Simulation summary

Formula & Functional & Remark & Result \\
\hline
a-Te44Se37Ge19 & r²SCAN+rVV10 & a learned potential made the glass & ρ 4.876 g cm⁻³; Young's modulus 16.4 GPa; average atomic coordination 2.44; average distance between bonded atoms 2.547 angstrom; E_form -0.0449 eV/atom \\
amorphous Ge6As5Se89 & r²SCAN+rVV10 & a learned potential made the glass & ρ 4.249 g cm⁻³; Young's modulus 12.5 GPa; average atomic coordination 2.17; average distance between bonded atoms 2.375 angstrom; E_form 0.0255 eV/atom \\
a-Se81Sb11P8 & r²SCAN+rVV10 & a learned potential made the glass & ρ 4.372 g cm⁻³; Young's modulus 16.5 GPa; average distance between bonded atoms 2.426 angstrom; E_form -0.00454 eV/atom \\
amorphous Zr72Nb28 oxide & r²SCAN+rVV10 & a learned potential made the glass & ρ 5.330 g cm⁻³; Young's modulus 124 GPa; mean cationic coordination number ⟨CN⟩ 6.39; average distance between bonded atoms 2.094 angstrom; E_form -3.42 eV/atom \\
amorphous Ag5Te78S17 & r²SCAN+rVV10 & a learned potential made the glass & ρ 5.512 g cm⁻³; Young's modulus 20.5 GPa; average atomic coordination 2.52; average distance between bonded atoms 2.753 angstrom; E_form 0.118 eV/atom \\
a-Ta2O5–TiO2 (56.2 mol% Ta2O5, 43.8 mol% TiO2) & r²SCAN+rVV10 & a learned potential made the glass & ρ 6.700 g cm⁻³; Young's modulus 95.0 GPa; mean cationic coordination number ⟨CN⟩ 5.56; average distance between bonded atoms 1.946 angstrom; E_form -3.08 eV/atom \\
amorphous Co85B10Fe5 alloy & DFT (r2SCAN) & a learned potential made the glass & ρ 8.591 g cm⁻³; average atomic coordination 12.3; average distance between bonded atoms 2.454 angstrom; E_form 0.0720 eV/atom \\
a-Zr0.35Hf0.34Y0.31O0.76N0.73 & r²SCAN+rVV10 & a learned potential made the glass & ρ 6.852 g cm⁻³; Young's modulus 129 GPa; mean cationic coordination number ⟨CN⟩ 5.76; average distance between bonded atoms 2.204 angstrom; E_form -2.70 eV/atom \\
a-Nb2O5–Bi2O3–La2O3 (52 mol% Nb2O5, 30 mol% Bi2O3, 18 mol% La2O3) & r²SCAN+rVV10 & a learned potential made the glass & ρ 6.182 g cm⁻³; Young's modulus 70.4 GPa; mean cationic coordination number ⟨CN⟩ 6.07; average distance between bonded atoms 2.200 angstrom; E_form -2.68 eV/atom \\
a-In2O3-ZnO-SnO2 (molar ratio 32.5:42.4:25.2) & r²SCAN+rVV10 & a learned potential made the glass & ρ 6.468 g cm⁻³; Young's modulus 109 GPa; mean cationic coordination number ⟨CN⟩ 5.18; average distance between bonded atoms 2.090 angstrom; E_form -1.72 eV/atom \\
a-Ta2O5–ZrO2–Bi2O3 (39.8 mol% Ta2O5, 43.8 mol% ZrO2, 16.4 mol% Bi2O3) & r²SCAN+rVV10 & a learned potential made the glass & ρ 7.398 g cm⁻³; Young's modulus 88.4 GPa; mean cationic coordination number ⟨CN⟩ 5.93; average distance between bonded atoms 2.096 angstrom; E_form -2.93 eV/atom \\
a-SiO2–B2O3–Na2O (66.7 mol% SiO2, 18 mol% B2O3, 15.3 mol% Na2O) & r²SCAN+rVV10 & a learned potential made the glass & ρ 2.215 g cm⁻³; Young's modulus 45.0 GPa; mean cationic coordination number ⟨CN⟩ 4.08; average distance between bonded atoms 1.817 angstrom; E_form -2.74 eV/atom \\
amorphous Co64B26Ta10 & DFT (r2SCAN) & a learned potential made the glass & ρ 9.694 g cm⁻³; average atomic coordination 12.0; average distance between bonded atoms 2.419 angstrom; E_form -0.0517 eV/atom \\
amorphous Co89B11 alloy & DFT (r2SCAN) & a learned potential made the glass & ρ 8.647 g cm⁻³; average atomic coordination 12.3; average distance between bonded atoms 2.438 angstrom; E_form 0.0796 eV/atom \\
a-GeO2–ZrO2–HfO2–Bi2O3 (66 mol% GeO2, 21.6 mol% ZrO2, 9.3 mol% HfO2, 3.1 mol% Bi2O3) & r²SCAN+rVV10 & a learned potential made the glass & ρ 4.885 g cm⁻³; Young's modulus 69.9 GPa; mean cationic coordination number ⟨CN⟩ 4.86; average distance between bonded atoms 1.930 angstrom; E_form -2.28 eV/atom \\
amorphous Co30Fe60Y10 alloy & DFT (r2SCAN) & a learned potential made the glass & ρ 7.414 g cm⁻³; average atomic coordination 12.5; average distance between bonded atoms 2.668 angstrom; E_form 0.0544 eV/atom \\